Simulation summary

formula & case & method & Mn–Mn distance [Å] & minimum internuclear distance r$_{min}$(Mn–C) [Å] \\
\hline
gaseous Mn2(CO)10⁻ & doublet, anion of: dimanganese decacarbonyl & ωB97X-D3(BJ) & 3.411 & 1.790 \\